An O atom (bonded to 1 In, 1 Ga and 1 Zn; 3.86 Å from the defect) at an O vacancy holding one H (charge -1; as H on metal; the missing O was bonded to 2 In, 1 Ga and 1 Zn; nearest metals Ga at 1.7 Å, Zn at 2.6 Å, In at 2.6 Å, In at 3.0 Å and Zn at 3.4 Å) in InGaZnO4 (amorphous, low density, 4.75 g/cm³) was studied in r²SCAN (remark: such values missed their lab check; a learned potential made the glass; it may ionize in a larger cell; metals trap two of the electrons, and in HSE06 such forms are almost never as stable as charge +1; includes a lasting rearrangement of the glass), where its quadrupole coupling C_Q of ¹⁷O equals 5.18 MHz and its field-gradient asymmetry η equals 0.71.